Calculations on Rb2CaSe2O8 in R-3m (-2.25% biaxial strain in the (0001) plane) with HSE06 yield a strain perpendicular to the (0001) plane of 1.459 %.
With r²SCAN, we obtain for Nb₂NiAl₃ in P6₃/mmc (+1.2% (101̄0) biaxial strain) an average DOS within approximately ±0.4 eV of the Fermi level of 0.473 states/eV per atom, an elastic strain energy of 4.664 meV atom⁻¹ and an average in-plane stress (tensile positive) of 4.346 GPa.